Computed values

amorphous In-Ga-Zn oxide (In:Ga:Zn = 2:3:1), Ga atom (with a share of the trapped electrons; neighbours O at 1.87, 1.92 and 1.96 Å; nearest metal In at 3.07 Å; 1.59 Å from the defect) at an O vacancy (charge 0; the missing O was bonded to 2 In and 2 Ga; nearest metals Ga at 1.6 Å, In at 2.0 Å, In at 2.2 Å, Ga at 2.2 Å and Zn at 3.5 Å) by r²SCAN ΔSCF (remark: not checked against measurements; a learned potential made the glass) -> core-level Ga 2p binding-energy shift (relative to its element's mean in the defect-free film) 0.01 eV
reaction Ni(CH2CHCH2)(Cp)* → Ni(cyclo[CCHCHCHCH])(CH2CHCH2)* + H* on Si-terminated NiSi2(111) precovered with 5.2 CH2CHCH2 per nm², supercell area of 1.15 nm² by r²SCAN+rVV10//rev-vdW-DF2 (remark: the same calculation in rev-vdW-DF2 missed its lab check on clean surfaces' barriers; the surface itself rearranges; the layer rearranges into a lower form than its reference; the layer has a lower arrangement that the search missed; the saddle has no imaginary mode on a rigid slab; counts from the reactant's rearranged layer; the search may have missed a lower arrangement of the layer; a lower path may have been missed) -> activation barrier from the adsorbed reactant 2.65 eV